DFT results

formula	symmetry	system	method	remark	result
Al2Ti5C3	R-3m	-	DFT (LDA)	-	density of states within about 0.2 eV of the Fermi level 0.345 states/eV per atom
WTa	Cmmm	-	DFT-PBEsol	-	density of states within about 0.2 eV of the Fermi level 0.710 states/eV per atom; mean Fermi velocity 6.705 10⁵ m/s
SnGeTe2	Pmn21	-	DFT (LDA)	doubtful	density of states within about 0.2 eV of the Fermi level 0.042 states/eV per atom
PdAu3	Pmmn	in the Au3In lattice	DFT-PBE	-	density of states within about 0.2 eV of the Fermi level 0.342 states/eV per atom
NbP	P-6m2	-	DFT-PBEsol	-	density of states within about 0.2 eV of the Fermi level 0.261 states/eV per atom; mean Fermi velocity 3.113 10⁵ m/s; Drude plasma energy (mean over directions) 2.166 eV; Drude plasma energy (along c) 2.614 eV; resistivity times mean free path, ρλ (mean over directions) 42.86 10⁻¹⁶ Ω m²; resistivity times mean free path, ρλ (in the basal plane) 50.92 10⁻¹⁶ Ω m²
InSb3Te6	R3m	-	PBE+D3(BJ)	doubtful	density of states within about 0.2 eV of the Fermi level 0.084 states/eV per atom
FeMnBi2O6	R3	-	DFT-PBEsol	-	density of states within about 0.2 eV of the Fermi level 0.409 states/eV per atom; spin polarisation near the Fermi level -96.55 %; largest spin moment on one atom 3.470 μB
CoRh	R-3m	ε_biax = +2.4% in the (11-20) plane	DFT-PBE	-	density of states within about 0.2 eV of the Fermi level 1.462 states/eV per atom; mean Fermi velocity 3.403 10⁵ m/s; spin polarisation near the Fermi level -39.91 %; largest spin moment on one atom 1.969 μB; energy relative to the unstrained cell 18.01 meV/atom; mean in-plane stress, positive in tension 9.151 GPa